At the r²SCAN+rVV10 level, tetragonal KPbInCl₄ (potassium lead indium chloride) (I4mm, No. 107) shows a formation energy of -1.46 eV per atom.
At the r²SCAN+rVV10 level, tetragonal Tl₂PbI₂Br₂ (I4/mmm, No. 139) shows an energy above hull of 103 meV/atom, a cohesive energy of 2.73 eV/atom, a density of 5.89 g/cm³ and a formation energy with spin-orbit coupling of -0.685 eV/atom.
At the r2SCAN level, orthorhombic Pd₃Au₄Bi intermetallic (Immm, No. 71) shows a states at Fermi level with spin-orbit coupling of 0.46 per eV per atom.
At the r²SCAN+rVV10 level, rhombohedral Rb₄Y₃UTe₈ (rubidium yttrium uranium telluride) (R3̄m, No. 166) shows an effective density of valence states at 300 K of 2e+20 per cm³, a distance to the next valence band of its spin of 0.00 eV and a distance to the valence top of the other spin of 1.28 eV.
At the r2SCAN level, rhombohedral Y₃Co₇Ni₂ intermetallic (R3̄m, No. 166) shows a mean Bader charge (Y) of 1.55 e, a mean Bader charge (Co) of -0.52 e and a mean Bader charge (Ni) of -0.49 e.
According to HSE06, trigonal BiNiAtO₆ (P3̄1c, No. 163) has a calculated least direct gap of 1.39 eV and a calculated band gap with spin-orbit coupling of 1.17 eV.
According to r2SCAN, CaLa2Ga2 (P4/mbm) has a magnetic moment of 0.21 μB per atom.
According to r²SCAN+U, orthorhombic CsSrCrF₆ (cesium strontium chromium fluoride) (Imma, No. 74) has a mean Bader charge (Cs) of 0.94 e, a mean Bader charge (Sr) of 1.73 e, a mean Bader charge (Cr) of 2.06 e and a mean Bader charge (F) of -0.79 e.